DFT results

alpha-cristobalite silica(001) surface, film thickness 5.3 Å by r²SCAN+rVV10 => ionization energy 8.19 eV; vs measured: SiO2 (amorphous): ionisation energy 9.4 eV
Ge2BiSb3Te8 (space group Pm), sheet, 1 layer by LAK (remark: doubtful) => ionization energy 5.10 eV
NbTi3O8 (space group Pmm2, #25), neutral Nb on the Ti site (site 3 of 3), supercell size: 24 atoms, reference: pure elements by r²SCAN+SOC => defect formation energy 2.31 eV
VIr8(100) surface (space group I4/mmm, #139), film thickness 8.1 Å by r2SCAN meta-GGA => work function 4.77 eV